crystal  space group  theory  result
Li2ZnSnS4  Pc  the study of doping limits (r²SCAN+rVV10, against HSE06's band edges)  n-type doping limit (E_CBM − EF) 1.04 eV; p-type doping limit above the VBM 0.97 eV; larger of the n-type and p-type doping limits 1.04 eV
calcium orthostannate  Pbam  a calculation of effective masses (r²SCAN on HSE06's structure, without spin-orbit coupling)  separation ΔE between the top valence band and the next lower band at the hole band edge 0.06 eV